Q: What does r2SCAN-D4//ωB97X-D3(BJ) give for the gas-phase dissociative ionization e⁻ + Ru(MeCp)(NH2) → Ru(MeCp)⁺ + NH2 + 2 e⁻ (remark: not checked against measurements)?
A: The thermodynamic threshold energy at 0 K is 9.55 eV.